First-principles data

Formula  System  Theory  Work function [eV]
Ta2Te3  Cl substituting for Te (site 2 of 3) in a sheet, 1 in 18  r2SCAN+SOC  4.7